Q: What does GGA-PBEsol give for (Lu, F) co-doped rutile TiO2 with 1 Lu replacing Ti and 1 F replacing O in 16 formula units (energetically most favorable arrangement found, stress-free monoclinic cell (Cm)) (remark: not checked against measurements; the rutile cell can't hold a distortion that may lower it)?
A: The lowest zone-centre optical mode frequency (48-atom cell, LO–TO splitting neglected) is 22 cm⁻¹ and the highest optic-mode wavenumber at the Brillouin-zone centre (cell of 48 atoms, LO–TO splitting omitted) is 809 cm⁻¹.

Task: estimate the r²SCAN result for the sodium interstitial (Na_i) in NV2 (space group P-31m, #162).
Answer: Na Bader charge 0.70 e, Na magnetic moment 0 Bohr magnetons, relaxation volume 10.3 Å³, nearest Na–V separation 2.20 Å and nearest Na–N separation 2.27 Å

Task: estimate the rev-vdW-DF2 result for the band of the antisymmetric Mo-N stretch of NH bonded to two Mo and N (mixed with the skeletal bend at NH bonded to two Mo and N; Mo-N stretch of NH2 bonded to Mo and N; one mode per cell) at the reacting site after the step N2H4 → NHNH2* + H* (N2H4 dissociates at a bond to H) on clean Mo(110) surface (cell area 1.1 nm²) (remark: not checked against measurements; the product may have lower forms).
Answer: IR intensity per cell with the field normal to the surface 0.1 km/mol

Q: What does r²SCAN with semicore states give for an O atom (bonded to 2 In and 1 Zn at 1.82 to 2.10 Å) in amorphous mixed oxide of indium, gallium and zinc in the atomic proportions 5:1:6 (melt-quench model no. 5, without defects) (remark: such values missed their lab check; a learned potential made the glass)?
A: The ¹⁷O C_Q is 4.00 MHz.